First-principles data

Task: estimate the transition-state theory on rev-vdW-DF2//r2SCAN+rVV10 result for the reaction [C5H7O2]* + Hf(MeCp)2Me2 → Me* + [C5H7O2]Hf(MeCp)2Me* (Hf(MeCp)2Me2 = dimethylbis(methylcyclopentadienyl)hafnium) at a full inhibitor layer of acetylacetone (enol) (bound by Hacac + OH* → C5H7O2* + H2O; 3.3 per nm²) on amorphous HfO₂ with 6.7 OH/nm² (supercell area 1.19 nm², p_gas = 10 Pa) (remark: not checked against measurements; from a constrained structure, not a true saddle; one patch of a glass that a learned potential made; with estimated vibrations).
Answer: activation energy for reaction out of the adsorbed state from the Arrhenius equation at 250 °C 2.97 eV, log10(k/s⁻¹) from the adsorbed state at 250 °C -17.3 and log10 of the reactive sticking coefficient at 250 °C -30.7

Task: estimate the transition-state theory on rev-vdW-DF2//r2SCAN+rVV10 result for the reaction Hf(MeCp)2Me(OMe) → Hf(MeCp)2(OMe)* + Me* (opening one of the surface's Si-O bonds; Hf(MeCp)2Me(OMe) = methoxo(methyl)bis(methylcyclopentadienyl)hafnium) on dehydrated surface of amorphous SiO₂ bearing strained, exposed Si centers and 1.4 free OH groups per square nanometer (supercell area 1.45 nm², p_gas = 10 Pa) (remark: this method missed its lab check on sticking probabilities; a higher saddle may lie on the way; one patch of a glass that a learned potential made; the slab has a lower form).
Answer: activation energy for reaction out of the adsorbed state from the Arrhenius equation at 250 °C 0.78 eV, log10(k/s⁻¹) from the adsorbed state at 250 °C 5.4, log10 of the backward rate constant (s⁻¹) at 250 °C -9.7 and log10 of the reactive sticking coefficient at 250 °C -0.7